Calculated properties

r2SCAN+rVV10 predicts that the band of the symmetric C-H stretch of CH3 bonded to C (one mode per cell) at the reacting site after the step O-MoCl4* + AlEt3 → O-MoEtCl3* + AlEt2Cl (earlier: MoCl5 binds at O-H and loses Cl as HCl) on α-cristobalite SiO2(101) surface with 4.9 single silanol groups per nm² (1.6 nm² cell) (remark: such values missed their lab check in r2SCAN+rVV10; the product may have lower forms) has an ω_harm of 3014 cm-1, a Morse-corrected vibrational frequency of 2884 cm-1 and a harmonic vibrational frequency upon H-to-D isotopic substitution of 2165 cm-1.